Calculated properties

- PtWS2Se2 (space group C2/m, No. 12): rVV10 volume 21.3 Å³ per atom
- ordered InP0.25As0.75 (space group Cmm2, No. 35): GGA-PBE bulk modulus 51 GPa
- Bi2SnTe4 (space group I-4m2, No. 119): MACE-MPA-0 (machine-learned potential) volume 35.7 Å³ per atom
- Au3NaSe2 (space group P-3m1, No. 164): GGA-PBE density 7.628 g/cm³, mean distance to the nearest neighbour 2.675 Å, lattice constant a 5.927 Å, lattice constant c 5.523 Å, mean distance from the Na site to its 18 nearest neighbours 3.883 Å